Simulation summary

DFT-r2SCAN run on W3SnSe5Te3 (Pm, No. 6), [010] axis strained uniaxially by -4.5% finished: theoretical bandgap energy = 0.00 eV
WC run on Mo2Co (Fm-3m) (remark: not the ground state; doubtful) finished: net magnetic moment μ = 0.00 Bohr magnetons per atom
DFT-PBE run on titanium orthosilicate (I41md, No. 109), +0.75% (100) biaxial strain finished: hole effective mass (harmonic mean over directions) = 1.645 m0, strain energy E_s = 1.842 meV atom⁻¹, mean biaxial stress (tension positive) = 4.294 GPa
DFT-PBEsol run on LaInSeTe (R3m, No. 160) finished: conduction-band effective mass = 0.68 m0
PBE+D3(BJ) run on VW2NbS8 (Pmm2) finished: cell volume per atom = 17.5 Å3/atom
DFT-PBE run on Fe-Al compound FeAl2 (Pmmm, No. 47) finished: theoretical density = 3.956 g/cm^3, average distance from each atom to its closest neighbor = 2.472 Å, lattice constant a = 2.624 Å, lattice parameter b = 4.186 Å, lattice constant c = 4.197 Å, average nearest-neighbor distance at the 15-coordinate Al site = 3.119 Å
MACE-MPA-0 (machine-learned potential) run on lead scandium niobate (Pmm2, No. 25) finished: lowest zone-centre optic mode frequency (negative when imaginary) = -87.88 cm⁻¹
DFT (LDA) run on Cd6ZnS7 (cadmium zinc sulfide) (I-4m2, No. 119) finished: hole effective mass (harmonic mean over directions) = 0.268 m0
DFT-r2SCAN run on Mo2SSe3, free-standing 2D crystal (remark: doubtful) finished: conduction band minimum below the vacuum level = 3.91 eV
PBE+D3(BJ) run on Sb2Se2Te (R-3m, No. 166) (remark: without LO-TO splitting) finished: ω_max(Γ) = 193 cm⁻¹
PBE0@PBE run on SnGeS4 (I-4, No. 82), [100] axis strained uniaxially by +2.4% finished: theoretical lowest direct band-gap energy E_dir = 3.800 eV
DFT-PBE run on Ni-Fe compound Ni3Fe (I4/mmm, No. 139), [110] axis strained uniaxially by +1.5% finished: average lateral strain = -0.417 %